Computed values

With RPBE, we obtain for a normal Si-Si bond in the near-interface region of SiO2 on (001)-oriented Si (model 2) (1.9 Å into the Si from interface 1, total charge 0, reaction: Si-Si + HF → Si-F + H-Si) (remark: one path at one site in one model; an end point may not be fully relaxed; not checked against measurements) an apparent activation energy relative to the separated neutral site and gas-phase HF of 1.87 eV and an E_FS − E(site⁰) − E(HF, gas) of -0.15 eV.
Calculations on a regular Al-O bond near the interface of Al2O3 on 4H-SiC(0001) (1.3 Å into the amorphous Al2O3 from interface 1, the Si face, (0001), of 4H-SiC against Al2O3, total charge 0, reaction: among the atoms of Al-O + HF, a step that breaks O-H and forms O-H) with r²SCAN (remark: one path at one site in one model; a more direct path may be much lower; not checked against measurements) yield an apparent activation energy relative to the separated neutral site and gas-phase HF of 0.18 eV.